Simulation summary

Within PBEsol ΔSCF on r2SCAN+rVV10 geometries, a C atom (bonded to 3 H and C, and to W of the surface; one of 2 alike) of intact adsorbed acetylacetone (enol) on clean W(110) (at a coverage of 0.88/nm²) (remark: not checked against measurements) is found to have a core-level C 1s binding-energy shift (relative to C bonded to 3 H and C in gaseous Hacac, 1.50 Å from its heavy neighbour, after adding the adsorbate-free surface's work function) of -1.00 eV.
Within DD-PBE0 + transition-state theory with r2SCAN prefactors, V_O in a-InGaZnO₄ (cooling rate 3 K/ps) (simulation cell of 168 atoms, sample ID 4) (remark: a learned potential made the glass; not checked against measurements) is found to have a log10 of the defect's diffusivity in cm²/s (at 300 °C, Fermi level at the conduction band minimum, with trapping at charge 0) of -19.1.